Task: estimate the TM result for Ta substituting for Nb in NbVInC (P-3m1) (substituted fraction x = 1/8).
Answer: DOS within ~0.4 eV of E_F 0.573 states/eV per atom

Task: estimate the HISS result for neutral La on the Ga site (4-fold site) in La2Pt4Ga3Si (P-4m2) (30-atom simulation cell).
Answer: DOS within ~0.4 eV of E_F 0.425 states/eV per atom

Q: What does GAM give for Y2Ni2Te (P-6m2)?
A: The DOS within ~0.4 eV of E_F is 0.861 states/eV per atom.

Task: estimate the r2SCAN-L result for Mg3AgCu2 (P4/mmm).
Answer: DOS within ~0.4 eV of E_F 0.301 states/eV per atom

Q: What does r2SCAN give for Cr substituting for Ti in L12 TiIr3 (Pm-3m) (1 in 8)?
A: The DOS within ~0.4 eV of E_F is 0.644 states/eV per atom.

Q: What does HSE06 give for Ag substituting for Mo (site 1 of 2) in δ-MoN (P63mc) (substituted fraction x = 1/16)?
A: The DOS within ~0.4 eV of E_F is 0.253 states/eV per atom.

Task: estimate the SG4 result for In3AsSb2 (C2/m).
Answer: DOS within ~0.4 eV of E_F 0.396 states/eV per atom

Q: What does PBEsol give for Ni substituting for Co (6-fold site) in CaCu5-type YCo5 (10% Ni-doped)?
A: The DOS within ~0.4 eV of E_F is 1.437 states/eV per atom, the degree of spin polarisation around E_F is -63.70 %, the total spin moment per cell is 12.41 μB and the largest atomic spin magnetic moment is 1.448 μB.

Task: estimate the PBEsol result for In substituting for Ga in YScCu2Ga2 (P-3m1) (substituted fraction x = 1/12).
Answer: DOS within ~0.4 eV of E_F 0.572 states/eV per atom

Q: What does HSE03 give for a neutral vacancy on the Sn sublattice in In5Sn2 (C2/m) (28-atom simulation cell)?
A: The DOS within ~0.4 eV of E_F is 0.433 states/eV per atom.

Q: What does HSE06 give for Hf substituting for Zr in ZrAuZn4 (P6/mmm) (substituted fraction x = 1/6)?
A: The DOS within ~0.4 eV of E_F is 0.327 states/eV per atom.

Q: What does HSE06 give for Sr2AuBi (P4/mmm)?
A: The DOS within ~0.4 eV of E_F is 0.263 states/eV per atom.

Q: What does PBEsol give for In substituting for Si in Co2HfSi2 (I4/mmm) (substituted fraction x = 1/10)?
A: The DOS within ~0.4 eV of E_F is 0.590 states/eV per atom.

Q: What does r2SCAN give for a neutral vacancy on the Hf sublattice in HfTa3Nb2N6 (P3m1) (48-atom simulation cell)?
A: The DOS within ~0.4 eV of E_F is 0.231 states/eV per atom.

Q: What does BEEF-vdW give for Ti3Se4STe (Cm)?
A: The DOS within ~0.4 eV of E_F is 0.426 states/eV per atom and the E_mix (ref. Ti3S5Te and Ti3Se5Te, both P31m) is -3.187 meV atom⁻¹.

Task: estimate the PBEsol result for Mo substituting for vanadium (site 1 of 3) in V10Ga6C (P-31m) (substituted fraction x = 1/20).
Answer: DOS within ~0.4 eV of E_F 0.722 states/eV per atom

Q: What does HSE06 give for a neutral La vacancy (next to 3 As, 1 Se and 2 Te) in La6As3TeSe2 (P-1) (36-atom cell)?
A: The DOS within ~0.4 eV of E_F is 0.289 states/eV per atom.

Q: What does HSE06+D3(BJ) give for Al substituting for Sn in MoReSn2S8 (P-6m2) (12.5% Al)?
A: The DOS within ~0.4 eV of E_F is 0.128 states/eV per atom.

Q: What does vdW-DF2 give for MgPt6Bi (P4/mmm)?
A: The DOS within ~0.4 eV of E_F is 0.541 states/eV per atom.

Q: What does r2SCAN+SOC give for Y2Pd6B (P4/mmm)?
A: The DOS within ~0.4 eV of E_F is 0.351 states/eV per atom.

Q: What does AM05 give for SrRhCoSi2 (I-4m2)?
A: The DOS within ~0.4 eV of E_F is 0.481 states/eV per atom.

Task: estimate the r2SCAN-L result for Hf substituting for La in LaPd2Au (Pmma) (substituted fraction x = 1/8).
Answer: DOS within ~0.4 eV of E_F 0.410 states/eV per atom

Q: What does LDA give for Sc2AsSe (P4/mmm)?
A: The DOS within ~0.4 eV of E_F is 0.404 states/eV per atom.

Q: What does PBEsol give for Fe4Co2Pt5Ni5 (Amm2)?
A: The DOS within ~0.4 eV of E_F is 0.868 states/eV per atom, the degree of spin polarisation around E_F is -48.05 % and the largest atomic spin magnetic moment is 2.986 μB.

Q: What does BEEF-vdW give for L12 Ni3Ge (Pm-3m)?
A: The DOS within ~0.4 eV of E_F is 0.765 states/eV per atom.

Q: What does GAM give for Zr substituting for Ta in TaWMoP3 (R3) (substituted fraction x = 1/4)?
A: The DOS within ~0.4 eV of E_F is 0.424 states/eV per atom.

Task: estimate the PBEsol result for Au4Al (P213).
Answer: DOS within ~0.4 eV of E_F 0.270 states/eV per atom

Q: What does r2SCAN give for Ga substituting for Al (next to 4 Pt) in Pt2CuAl3 (P-4m2) (substituted fraction x = 1/12)?
A: The DOS within ~0.4 eV of E_F is 0.367 states/eV per atom.

Task: estimate the HISS result for a neutral Zn vacancy (4-fold site) in SrZn3Ga (I4mm) (25-atom cell).
Answer: DOS within ~0.4 eV of E_F 0.375 states/eV per atom

Task: estimate the r2SCAN+rVV10 result for Heusler Co2MnGa (Fm-3m).
Answer: DOS within ~0.4 eV of E_F 0.765 states/eV per atom, degree of spin polarisation around E_F 10.77 % and largest atomic spin magnetic moment 2.978 μB
In experiments on it, the ordered moment is 3 μB (L21, for Mn).

Q: What does PBEsol give for neutral Al on the Hf site in Hf2Zr2Al3 (Cmmm) (28-atom simulation cell)?
A: The DOS within ~0.4 eV of E_F is 0.609 states/eV per atom.

Task: estimate the r2SCAN result for neutral Zn on the Ge site (site 3 of 3) in Ca2Zn3GaGe4 (P-4m2) (30-atom simulation cell).
Answer: DOS within ~0.4 eV of E_F 0.254 states/eV per atom